Computed values

r2SCAN+rVV10 predicts that the (112) facet of CaSn₄Te₅ (space group I4/mmm) (top layer a half layer of CaTe, then SnTe) has a scalar surface stress ½ Tr f (positive if tensile) of -0.1 N/m. DFT-r2SCAN gives the (100) facet of Sc₃Co₂Si₄ (space group C2/m) (top layer a half layer of Sc, then Si) a scalar surface stress ½ Tr f (positive if tensile) of 1.1 N/m. DFT-r2SCAN gives the (001) facet of Ca₂Pt₂Ag (space group Immm) (top layer Ca, then Pt₂Ag) a scalar surface stress ½ Tr f (positive if tensile) of 1.7 N/m. r2SCAN+rVV10 gives the (100) facet of ordered SbTe₀.₅Se₂.₅ (space group Cmcm) (top layer Sb₂TeSe₅, then Sb₂TeSe₅) a scalar surface stress ½ Tr f (positive if tensile) of -0.5 N/m. DFT-r2SCAN gives the (021) surface of ZrAu3 (space group Pmmn) (ending in ZrAu3 over ZrAu3) a scalar surface stress ½ Tr f (positive if tensile) of 1.7 N/m. DFT-r2SCAN gives the (10-1) facet of Mg₂V₄O₉ (space group C2/c) (top layer 2 O, then O) a scalar surface stress ½ Tr f (positive if tensile) of 0.1 N/m. DFT-r2SCAN predicts that the (100) facet of ordered Sr₀.₅Ca₀.₅PdSn₂ (space group Amm2) (top layer a half layer of SrPd, then Sn) has a scalar surface stress ½ Tr f (positive if tensile) of 1.2 N/m. DFT-r2SCAN predicts that the (001) facet of LaMnCuGe₂ (space group I-4m2) (top layer a half layer of La, then Ge) has a scalar surface stress ½ Tr f (positive if tensile) of 0.9 N/m. DFT-r2SCAN predicts that the (001) facet of ZrGa₂ (space group Cmmm) (top layer a half layer of Ga, then Zr₂Ga) has a scalar surface stress ½ Tr f (positive if tensile) of 1.3 N/m. DFT-r2SCAN predicts that the (103) facet of DyNi₂Ge₂ (space group I4/mmm) (top layer Ni, then Ge) has a scalar surface stress ½ Tr f (positive if tensile) of 1.1 N/m. DFT-r2SCAN gives the (101) facet of gadolinium orthovanadate (space group I4₁/a) (top layer Gd, then O) a scalar surface stress ½ Tr f (positive if tensile) of -0.1 N/m. DFT-r2SCAN gives the (010) facet of SrMg₂Ir (space group Cmcm) (top layer Sr, then 2 Mg) a scalar surface stress ½ Tr f (positive if tensile) of 0.7 N/m. DFT-r2SCAN predicts that the (10-10) facet of Laves phase U₂Fe₃Ge (top layer a half layer of Ge, then 2 Fe) has a scalar surface stress ½ Tr f (positive if tensile) of 0.1 N/m. DFT-r2SCAN gives the (100) facet of TiWN₂ (space group P4/mmm) (top layer a half layer of WN, then TiN) a scalar surface stress ½ Tr f (positive if tensile) of 4.3 N/m. DFT-r2SCAN gives the (010) surface of ZnTaO3 (space group P-1) (ending in Ta over half a plane of O and Zn) a scalar surface stress ½ Tr f (positive if tensile) of 2.8 N/m. DFT-r2SCAN predicts that the (010) facet of sodium monouranate (space group Pbam) (top layer NaO, then O) has a scalar surface stress ½ Tr f (positive if tensile) of -0.2 N/m. DFT-r2SCAN predicts that the (0001) facet of Ba₂MgH₆ (space group P-3m1) (top layer Ba, then 3 H) has a scalar surface stress ½ Tr f (positive if tensile) of 0.3 N/m. DFT-r2SCAN gives the (001) facet of Ga₂TiO₅ (space group Cmcm) (top layer Ga, then O) a scalar surface stress ½ Tr f (positive if tensile) of 0.3 N/m. DFT-r2SCAN predicts that the (010) facet of Ba₂LaAg₅S₆ (space group C2/m) (top layer Ba₂LaAg₅S₆, then Ba₂LaAg₅S₆) has a scalar surface stress ½ Tr f (positive if tensile) of 0.2 N/m. DFT-r2SCAN predicts that the (001) facet of CuAs₂ (space group P2₁/c) (top layer CuAs, then As) has a scalar surface stress ½ Tr f (positive if tensile) of 1.0 N/m. DFT-r2SCAN gives the (10-11) facet of Ca₄ZnSn₂ (space group R-3m) (top layer Ca, then Sn, Ca and Zn) a scalar surface stress ½ Tr f (positive if tensile) of 0.6 N/m. DFT-r2SCAN gives the (10-12) facet of SrLaGa₄ (space group P6/mmm) (top layer Ga, then Ga and SrLa) a scalar surface stress ½ Tr f (positive if tensile) of 0.6 N/m. DFT-r2SCAN predicts that the (111) facet of L12 Fe₃Ga (top layer Fe₃Ga, then Fe₃Ga) has a scalar surface stress ½ Tr f (positive if tensile) of 2.3 N/m. r2SCAN+rVV10 predicts that the (011) facet of thallium tetrathiophosphate (space group Pnma) (top layer S, then Tl) has a scalar surface stress ½ Tr f (positive if tensile) of 0.1 N/m. DFT-r2SCAN gives the (001) facet of YWC₂ (space group Pnma) (top layer C, then W) a scalar surface stress ½ Tr f (positive if tensile) of -2.5 N/m. r2SCAN+rVV10 predicts that the (130) facet of BaLaAgTe₂S (space group Cmcm) (top layer Ag, then S) has a scalar surface stress ½ Tr f (positive if tensile) of 0.4 N/m. DFT-r2SCAN predicts that the (0001) surface of ZrMn6Ge6 (space group P6/mmm) (ending in half a plane of Ge over Ge) has a scalar surface stress ½ Tr f (positive if tensile) of 0.7 N/m. DFT-r2SCAN predicts that the (111) surface of Y3AlN (space group Pm-3m) (ending in half a plane of N over Y3Al) has a scalar surface stress ½ Tr f (positive if tensile) of 0.3 N/m. DFT-r2SCAN predicts that the (101) surface of orthorhombic TiNiSi (space group Pnma) (ending in TiSi over Ti) has a scalar surface stress ½ Tr f (positive if tensile) of 1.3 N/m. DFT-r2SCAN predicts that the (110) facet of TiRu₃O₈ (space group Immm) (top layer a half layer of Ti, then O) has a scalar surface stress ½ Tr f (positive if tensile) of -0.6 N/m. DFT-r2SCAN gives the (10-10) surface of Sc6FeAs2 (space group P-62m) (ending in Sc over As) a scalar surface stress ½ Tr f (positive if tensile) of 0.2 N/m. DFT-r2SCAN predicts that the (010) facet of Sc₃Si₅ (space group Fdd2) (top layer a half layer of ScSi, then Si) has a scalar surface stress ½ Tr f (positive if tensile) of 1.1 N/m.